Simulation summary

ScTiZn2 (P4/mmm) by DFT (r2SCAN) -> atomic volume 16.9 Å^3/atom
Mg4Rh3Ag (R-3m) by DFT (r2SCAN) -> bare intraband plasma frequency ħω_p 5.22 eV, minimum unscreened plasma energy over polarizations 5.10 eV, lowest plasmon energy 14.32 eV, plasmonic FOM (−Re ε/Im ε) at 633 nm 0.47, fraction of incident sunlight absorbed by an opaque specimen 37 %, luminous transmittance T_lum for a 10 nm thin film 28 %
Y2Pt (Cmc21) by DFT (r2SCAN) -> maximum ρλ over the transport axes 38.7 ×10⁻¹⁶ Ω m²
UO2Br (Cmcm) by hybrid DFT (HSE06) -> calculated E_gap 2.97 eV
Ag4Zn2In (P1) by DFT (r2SCAN) -> Ag 4d contribution to N(EF) in states per eV per Ag atom 0.046, Zn 3d contribution to N(EF) in states per eV per Zn atom 0.006, In 5s contribution to N(EF) in states per eV per In atom 0.097, In 5p contribution to N(EF) in states per eV per In atom 0.50
TiTaP (Pnma) by DFT (r2SCAN) -> Ti 3d contribution to N(EF) in states per eV per Ti atom 0.82, Ta 5d contribution to N(EF) in states per eV per Ta atom 0.41, P 3p contribution to N(EF) in states per eV per P atom 0.074
CaGa2Ge2 (P-3m1) by DFT (r2SCAN) -> mean Bader charge on calcium atoms 1.40 e, mean Bader charge on gallium atoms 0.32 e, mean Bader charge on germanium atoms -1.02 e
Ba5Ga2 (Ibam) by DFT (r2SCAN) -> Ba 5p orbital occupancy per atom 6.0, centre of gravity of the occupied Ba 5p states with respect to the Fermi energy -14.42 eV, Ga 4s orbital occupancy per atom 1.7, centre of gravity of the occupied Ga 4s states with respect to the Fermi energy -5.30 eV, Ga 4p orbital occupancy per atom 3.5, centre of gravity of the occupied Ga 4p states with respect to the Fermi energy -0.77 eV